{"formula": "splitting of surface-bound H2O2 into 2 surface-bound OH fragments on iridium(111) with a pre-existing oxygen coverage of 9.7 atoms per nm²", "case": "in-plane cell area 1.03 nm²", "xc": "RPBE//rev-vdW-DF2", "remark": "the layer rearranges into a higher form than its reference, and a lower one may exist; a structure isn't fully relaxed; the search may have missed a lower arrangement of the layer", "reverse activation energy relative to the separately adsorbed products [eV]": 1.80}
{"formula": "clean Re(0001) single-crystal surface", "case": "ordered monolayer of the amine C18H39N (R-NH2 → RNH2*, R = octadecyl), 4.36 × 10¹⁴ molecules/cm², 2 per cell", "xc": "optB88-vdW on rev-vdW-DF2 geometries", "remark": "this kind of calculation missed its lab check; such changes were mostly too negative; noisy by about 0.05 eV", "work function change upon coating [eV]": -2.89}
{"formula": "bare Ta(110)", "case": "ordered monolayer of the alcohol C10H5F17O (R-OH → RO* + ½ H2, R = 1H,1H,2H,2H-perfluorodecyl)", "xc": "rev-vdW-DF2", "remark": "this kind of calculation missed its lab check", "surface coverage that minimizes the energy per molecule (out of 2.61, 3.26 and 3.72) [molecules/nm²]": 3.26}
{"formula": "HfZrO4", "sg": "Pc", "case": "Sc on Hf's site next to interstitial H, polar orthorhombic phase, Hf and Zr in alternate (001) planes, charge -2, atom: O with 2 Zr at 2.10 to 2.40 Å, 1 Sc at 2.14 Å, 1 Hf at 2.22 Å and 3 O at 2.49 to 2.55 Å, 2.1 Å from the defect", "xc": "PBEsol ΔSCF on r2SCAN geometries", "remark": "such values missed their lab check", "O 1s binding energy shift with respect to the corresponding site in the pristine bulk [eV]": -0.49, "O 1s XPS chemical shift vs. the mean of all oxygen sites in the defect-free crystal [eV]": -0.72}
{"formula": "3C-silicon carbide", "sg": "F-43m", "case": "B atom occupying a Si lattice site (BSi), total spin moment of 1 μB in the 0 charge state and 0 μB in the -1 charge state", "xc": "r2SCAN", "remark": "such energies were too low in their lab check", "vertical emission energy for radiative electron capture at charge state 0 [eV]": 0.59, "vertical hole photoionization energy of the defect in charge state 0 [eV]": 1.13}
{"formula": "vapor-phase conversion of IrCl(CO)3 and SiH2Cl2 into IrH(CO)3 and SiHCl3 by exchange of ligands", "xc": "r2SCAN-D4//ωB97X-D3(BJ)", "remark": "not checked against measurements", "enthalpy of the singlet transition state for step 1 of 2 relative to the separated reactants at 298 K [kJ mol⁻¹]": 9.6}
{"formula": "planar-constrained hexagonal h-Zn0.67Mg0.33O doped with Si on 2.08% of cation sites and charge-balanced by 2.08% cation vacancies", "case": "cell and ions relaxed to zero stress, single Zn30Mg16SiO48 SQS cell", "xc": "HSE06 on r2SCAN+rVV10 geometries", "remark": "not checked against measurements", "relative energy with respect to the wurtzite phase [meV per formula unit]": 55.8}
{"formula": "amorphous InGaZnO4 capped with amorphous HfO2", "case": "O atom (bonded to 1 Ga at 1.91 Å, 2 Zn at 2.02 to 2.16 Å and 1 Sn at 2.15 Å; bonded to the added Sn; 1.7 Å into the amorphous InGaZnO4 from the interface) at Sn on Ga's site (charge +1; 3.3 Å into the amorphous InGaZnO4 from the interface) in a stack", "xc": "r2SCAN ΔSCF on HSE06 geometries", "remark": "atoms' shifts narrowly missed their lab check; one small model of the interface; includes a wider rearrangement of the stack", "O 1s binding energy shift relative to the average inside the defect-free amorphous InGaZnO4 [eV]": 0.35}
{"formula": "monoclinic zirconium dioxide", "sg": "P21/c", "case": "interstitial Zr (Zr_i), total spin moment of 0 μB in the +4 charge state and 1 μB in the +3 charge state", "xc": "DD-r2SCAN", "remark": "an unsure charge correction", "E(+4/+3) - E_VBM [eV]": 3.29, "E_CBM - E(+4/+3) [eV]": 2.72}
{"formula": "α-Al2O3", "sg": "R-3c", "case": "N on O's site next to a vacancy of O, net spin 0 μB at charge +3 and 1 μB at charge +2, in a metastable form at charge +2", "xc": "r2SCAN", "remark": "it has rearranged away from the named sites; such energies were too low in their lab check", "vertical emission energy for radiative electron capture at charge state +3 [eV]": 2.30, "vertical hole photoionization energy of the defect in charge state +3 [eV]": 4.85}
{"formula": "CuCl2(001)", "case": "reaction Cu(acnac)* + Cl* → Cu vacancy + CuCl(acnac)(g) (acnac = 4-iminopent-2-en-2-olate) at a top Cu atom (originally bonded to 4 Cl), 1.67 nm² cell", "xc": "RPBE//r2SCAN+rVV10", "remark": "not checked against measurements; a lower magnetic state may exist; its electronic state is in doubt", "E_des(etch product) [eV]": 0.04}
{"formula": "dimerized (100) face of Si0.5Ge0.5, each dimer carrying OH on its silicon atom and H on its germanium atom, with the OH groups zigzagging from side to side along the row", "case": "Si atom (in Cl5Si2; bonded to 2 Cl and Si, and to O of the surface) of the adsorbed product of the step O-H* + Si2Cl6 → O-Si(SiCl3)Cl2* + HCl (SiCl3 = trichlorosilyl), surface coverage 0.82 nm⁻²", "xc": "r2SCAN+rVV10", "remark": "one random arrangement of the alloy; the product may have lower forms", "minimum Si–Cl bond length [angstrom]": 2.04, "longest Si–Cl bond [angstrom]": 2.05, "d_Si-Si [angstrom]": 2.32, "interatomic distance of the Si-O bond (adsorbate to substrate) [angstrom]": 1.60, "z − z(top heavy atom of the adsorbate-free surface) [angstrom]": 1.5}
{"formula": "IrSi (iridium monosilicide)", "sg": "Pnma", "case": "V impurity, element-rich limits at μi = μi(pure element) or where a vacancy formation energy reaches zero, other compounds neglected", "xc": "optB86b-vdW on r2SCAN geometries", "remark": "not checked against measurements", "Ir-rich equilibrium activation enthalpy of interstitial diffusion, with its most stable site as the zero of energy [eV]": 3.16, "Si-rich equilibrium activation enthalpy of interstitial diffusion, with its most stable site as the zero of energy [eV]": 3.74}
{"formula": "H diffusion along the coincidence interface of Ir(111) with N-terminated WC-type TaN(0001)", "case": "16:13 supercell match, relative rotation 13.9°, with the strain (2.7% and 2.7%) applied to TaN", "xc": "RPBE", "remark": "the same calculation in r2SCAN missed its lab check; an idealized interface", "energy of the segregated solute minus that at its most stable site in bulk Ir [eV]": -1.60}
{"formula": "reaction Mo(PhEt)2* → Mo(PhEt)* + PhEt* on Mo(110) precovered with 4.6 NH per nm²", "case": "1.75 nm² cell, PhEt: ethylbenzene", "xc": "harmonic transition-state theory on rev-vdW-DF2", "remark": "this method missed its lab check on clean surfaces' barriers; the path may rise further; only an estimate, as no saddle converged; may be too fast, as any rise to the separated fragments isn't counted", "lg(k_fwd/s⁻¹) at 200 °C": 0.4, "lg(k_fwd/s⁻¹) at 300 °C": 2.5, "lg(k_fwd/s⁻¹) at 400 °C": 4.0}
{"formula": "gas-phase dissociative ionization e⁻ + AsMe2(NEtMe) → AsMe(NEtMe)⁺ + CH3 + 2 e⁻", "xc": "r2SCAN-D4//ωB97X-D3(BJ)", "remark": "not checked against measurements", "thermodynamic energy threshold E_thr at 0 K [eV]": 8.64}
{"formula": "gaseous AsH3", "case": "name: arsine", "xc": "binary-encounter-Bethe (BEB) theory on Hartree-Fock orbitals with an ωB97M-V threshold", "remark": "this method missed its lab check", "total electron-impact ionization cross section at the peak [Å²]": 5.26}
{"formula": "Ni (nickel)", "sg": "Fm-3m", "case": "step running along the [011] direction on the (100) facet, vicinal (5 -1 1), 6.1 Å terraces, step height 1 ML, no reconstruction, Ni site with CN = 7 for r_cut = 2.94 Å", "xc": "PBEsol", "outward relaxation perpendicular to the vicinal surface relative to the bulk-terminated position [angstrom]": -0.11, "mean signed deviation of bond lengths from their bulk values [%]": -1.9, "centre of the occupied d band (εd − EF) [eV]": -1.68, "atomic magnetic moment [Bohr magnetons]": 0.74}
{"formula": "In-Ga-Zn oxide (amorphous, 3:2:1 metal atomic ratio)", "case": "23 O atoms (those within 4 Å of the defect) at an O vacancy holding two H (charge 0; as two H on metals; the missing O was bonded to 2 In, 1 Ga and 1 Zn; nearest metals Zn at 1.7 Å, Ga at 2.0 Å, In at 2.8 Å, In at 2.8 Å and In at 3.2 Å)", "xc": "r2SCAN", "remark": "not checked against measurements; a learned potential made the glass; includes a lasting rearrangement of the glass", "mean initial-state chemical shift in O 1s binding energy with respect to the same sites in the defect-free host [eV]": 0.01}
{"formula": "W on Ga's site with added H near the interface of amorphous Al2O3 on β-Ga2O3(-201)", "case": "depth 2.3 Å in β-Ga2O3 (from interface 1)", "xc": "TASK", "remark": "one site in one model; the passivant doesn't stay bonded at the defect; its depth differs with its charge; not checked against measurements", "(+4/+3) charge transition level above the VBM of β-Ga2O3 [eV]": 1.81, "(+3/+2) charge transition level above the VBM of β-Ga2O3 [eV]": 2.54, "(+2/0) charge transition level above the VBM of β-Ga2O3 [eV]": 3.32}
{"formula": "a single Mn adatom at a close-packed step of V(110)", "xc": "RPBE", "remark": "the same calculation in r2SCAN+rVV10 missed its lab check on metal adatoms; the program warned about an electronic state; functionals disagree on its spin", "adsorption energy at the step foot, relative to the free atom (negative = bound) [eV]": -3.347}
{"formula": "amorphous In-Ga oxide (In:Ga = 1:5)", "case": "Ga atom (bonded to 5 O; 3.14 Å from the defect) at interstitial H (charge +1; as a hydroxyl; nearest metals Ga at 2.4 Å, Ga at 2.6 Å, Ga at 2.7 Å, In at 2.8 Å and In at 2.9 Å)", "xc": "r2SCAN", "remark": "not checked against measurements; a learned potential made the glass; without the cell's charged background, about 0.2 eV higher per unit of positive charge; with the core hole its sign may differ", "initial-state Ga 1s core-level shift (CLS) from the mean Ga binding energy in the defect-free film [eV]": 0.21, "ΔEB(Ga 1s, initial state) with respect to the same site in the defect-free cell [eV]": 0.00}
{"formula": "(CH3)3CNH2* → CH3C(CH2)(CH3)NH2* + H* on Rh(111) with 2.5 nm⁻² of preadsorbed N,N'-dimethylacetamidinate", "case": "1.57 nm² cell, Me-amd: N,N'-dimethylacetamidinate", "xc": "optB88-vdW//rev-vdW-DF2", "remark": "the same calculation in rev-vdW-DF2 missed its lab check on clean surfaces' barriers; the clean surface's cell may differ in width", "ΔEa,app (covered − clean), with gas-phase reference states [eV]": 0.35}
{"formula": "Ga-Zn-O in the amorphous phase (Ga:Zn at. ratio 5:1)", "case": "metal atom (of those within 4 Å) whose 1s level changes most at an O vacancy (charge +2)", "xc": "HSE06 on r2SCAN geometries", "remark": "such values missed their lab check; a learned potential made the glass; some sites include a lasting rearrangement of the glass", "mean absolute ⁷¹Ga quadrupolar coupling constant C_Q over 28 sites where that atom is Ga [MHz]": 27.5, "minimum absolute ⁷¹Ga quadrupolar coupling constant C_Q among 28 sites where that atom is Ga [MHz]": 10.5, "highest gallium-71 quadrupolar coupling magnitude C_Q across 28 sites where the atom is gallium [MHz]": 61.6, "1σ scatter in the magnitude of C_Q(⁷¹Ga) over 28 sites occupied by Ga [MHz]": 12.9, "average magnitude of ⁷¹Ga C_Q in GaO_4 environments (22 sites) [MHz]": 27.3, "average magnitude of ⁷¹Ga C_Q in GaO_5 environments (5 sites) [MHz]": 21.5}
{"formula": "Ga-Zn-O in the amorphous phase (Ga:Zn at. ratio 1:2)", "case": "Zn atom (bonded to 4 O; 3.72 Å from the defect) at interstitial H (charge -1; as H on metal; nearest metals Zn at 1.7 Å, Zn at 1.7 Å, Zn at 2.6 Å, Ga at 2.7 Å and Zn at 2.7 Å)", "xc": "LAK on r2SCAN geometries", "remark": "such values missed their lab check; a learned potential made the glass; usually not the lowest form at this charge", "⁶⁷Zn quadrupole coupling C_Q (eQV_zz/h) [MHz]": 18.4}
{"formula": "aqueous cleavage of the Sn-O bond of Sn(OH)3-OGa(OH)2(H2O) (a cluster model of an oxide of In, Ga, Zn or Sn, such as IGZO or ITO) by acid hydrolysis with H3O⁺", "case": "3 additional explicit water molecules, 1 M etchant, hydrolysis", "xc": "ωB97M-V/C-PCM//B3LYP-D4", "remark": "this method missed its lab check; the change with temperature is unreliable; the metal has fewer neighbors than in many solids, so may react far more easily than its film; the metal may hold too few waters; ωB97M-V's barriers on metals are below measured ones; forms with a further bridge, which can be much lower, were left out", "log10 of the Eyring rate constant per bond (s⁻¹) at 80 °C and 1 M etchant": 4.5, "log10 of the Eyring rate constant per bond (s⁻¹) at 160 °C and 1 M etchant": 5.8}
{"formula": "substitutional I replacing one Ti atom at a depth of 4.2 Å beneath the TiN(100) surface", "xc": "rev-vdW-DF2", "remark": "this method missed its lab check on pure metals", "substitution energy of I for Ti (I referenced to gas-phase HI minus ½ H2, Ti to solid Ti) [eV]": 11.44}
{"formula": "tetragonal perovskite BTO", "case": "Pd atom occupying a Ba lattice site (PdBa)", "xc": "r2SCAN with HSE06 band edges", "remark": "the perfect host is probably unstable at 0 K; such peaks were too low in GaN", "emission maximum assuming radiative electron capture by a center of charge +1 [eV]": 1.25}
{"formula": "TiSi (titanium monosilicide)", "sg": "Pnma", "case": "I interstitial (I_i), I kicks out one Si and occupies its site, I2 partial pressure of 1 bar, neglecting compound formation", "xc": "r2SCAN", "remark": "not checked against measurements; the lowest interstitial has a host atom off its site, which may take a high barrier to reach; in the undisturbed crystal it would dissolve less, bind to vacancies much more strongly and perhaps move faster; the small cell strains the interstitial, raising its energy", "base-10 logarithm of the solid solubility of iodine at 100 °C in atoms per matrix atom": -117.3, "base-10 logarithm of the solid solubility of iodine at 400 °C in atoms per matrix atom": -67.2, "base-10 logarithm of the solid solubility of iodine at 800 °C in atoms per matrix atom": -43.9}
{"formula": "N substituting for O near the a-SiO2/a-InGaZnO4 interface", "case": "at a depth of 2.5 Å in amorphous InGaZnO4 from interface 1, with 1 Ga, 1 In and 1 Zn nearest neighbors", "xc": "HSE06", "remark": "one site in one model; its depth differs with its charge", "net spin moment, q = +5 [Bohr magnetons]": 0.00, "distance from the N atom to its nearest bonded neighbor, O, in the +5 charge state [angstrom]": 1.166, "net atomic charge on the N atom from IAO population analysis, charge state +5 [e]": 0.36}
{"formula": "Ruddlesden-Popper Sr5Ti4O13 with 2 La for Sr and 2 Na for Sr in 2 formula units", "case": "lowest arrangement found, stress-free, space group Cc, the ideal Ruddlesden-Popper cell's axes a ≤ b, single domain at 0 K and fixed strain", "xc": "PBEsol", "remark": "the same calculation in r2SCAN+rVV10 missed its lab check; the cell is polar, so this may be a frozen ferroelectric's response; its symmetry isn't settled", "smallest eigenvalue of the static dielectric tensor": 26.1, "intermediate principal static dielectric constant": 143, "ε_static (largest eigenvalue)": 178}
{"formula": "TaN (tantalum mononitride)", "sg": "P-62m", "case": "Bi atom occupying a N lattice site (BiN), element-rich limits at μi = μi(pure element) or where a vacancy formation energy reaches zero, other compounds neglected", "xc": "RPBE on r2SCAN geometries", "remark": "not checked against measurements; may not be converged with the cell's size", "Bi impurity formation energy in the Ta-rich limit, referenced to bulk Bi [eV]": 10.12, "Bi impurity formation energy in the N-rich limit, referenced to bulk Bi [eV]": 12.09}